Simulation summary

Crystal & Space group & Case & Functional & Remark & Result \\
\hline
rhombohedral ordered BiSbSe1.5Te1.5 & R-3m, No. 166 & 20% unlike-species pairs, R-3m ordering & r2SCAN+D3(BJ) & - & mass per unit volume 6.912 g cm⁻³; average distance from each atom to its closest neighbor 2.961 angstrom; unit cell dimension a 4.211 angstrom; lattice constant c 120.3 angstrom \\
monoclinic C8H6N2S6 & P2_1/c, No. 14 & external pressure of 2 GPa & mTASK & - & electron effective mass m* 0.51 m₀ \\
cubic Y4P3Bi & Pm-3m, No. 221 & external pressure of 2 GPa & DFT (r2SCAN) & - & reflectivity at 589 nm 36.17 %; index of refraction n for 589 nm light 3.235; optical constant k at λ = 589 nm 1.529; index of refraction n for 193 nm light 1.698; optical constant k at λ = 193 nm 2.083 \\
A15 Mo3Pt & Pm-3n, No. 223 & under biaxial strain of +2% in the (001) plane & hybrid DFT (HSE06) & - & mean density of states in a window of roughly ±0.2 eV centred on EF 0.611 states/eV per atom \\
trigonal ordered Hg0.25Mg0.75S0.75Te0.25 & P3m1, No. 156 & - & PET-MAD-S 1.6+D3(BJ) (machine-learned potential) & - & bulk modulus 51 GPa \\
gamma-Ti3O5 & - & uniaxially strained by -3.6% along [100], zero transverse strain & DFT-PBEsol & - & mean density of states in a window of roughly ±0.4 eV centred on EF 0.622 states/eV per atom; strain energy Es 11.35 meV/atom; uniaxial stress σ (positive in tension) -9.682 GPa \\
Sr2Ca3Ni2 & C2/m & - & PET-OMat-S (machine-learned potential) & - & atomic volume 31.3 A^3/atom \\
tetragonal LuCoGa5 & P4/mmm, No. 123 & - & PBEsol+DMFT & - & maximum long-time d-shell magnetic moment in the paramagnetic phase 0.064 μ_B; largest instantaneous d-shell magnetic moment 1.350 μ_B; quasiparticle mass enhancement factor m*/mb 1.101 \\
monoclinic Ba2CaTaO6 & C2/m, No. 12 & under biaxial strain of +1% in the (001) plane & MS1 & - & mean density of states in a window of roughly ±0.2 eV centred on EF 0.929 states/eV per atom; strain energy Es 1.362 meV/atom; mean biaxial stress (tension positive) 1.608 GPa \\
tetragonal Ba4Zr3O10 & I4/mmm, No. 139 & - & DFT (r2SCAN) & - & atomic volume 15.7 A^3/atom \\
Li3GaN2 & Ia-3 & -2% biaxial strain in the (110) plane & DFT-PBEsol & - & lowest ω_opt(Γ) (< 0 if imaginary) 151.1 cm⁻¹; mean high-frequency relative permittivity 5.097; isotropically averaged refractive index n(λ → ∞) 2.258 \\
SrPt4Sn & F-43m & on the lattice of SrAu4Sn & hybrid DFT (HSE06) & - & calculated energy band gap 0.00 eV \\
tetragonal FeRh7 & I4/mmm, No. 139 & - & DFT-PBEsol & - & vt (polycrystal) 3.586 km s⁻¹; elastic-constant Debye temperature TD 500.9 K \\
VSe & P63/mmc & +2.4% biaxial strain in the (10-10) plane & PBEsol+DMFT & not the ground state & maximum long-time d-shell magnetic moment in the paramagnetic phase 2.972 μ_B; largest instantaneous d-shell magnetic moment 3.114 μ_B \\
tetragonal Ta4RhFe3 & P4/mmm, No. 123 & - & DFT-PBEsol & - & mean density of states in a window of roughly ±0.2 eV centred on EF 0.902 states/eV per atom; spin polarisation of the electronic states near the Fermi level 37.90 %; arithmetic mean of the Voigt and Reuss shear moduli 56.02 GPa; VRH Young's modulus 155.9 GPa; C11 313.1 GPa; C12 183.1 GPa \\
orthorhombic Ba7Y3S2 & Cmmm, No. 65 & - & HSEsol & - & mean density of states in a window of roughly ±0.4 eV centred on EF 1.281 states/eV per atom \\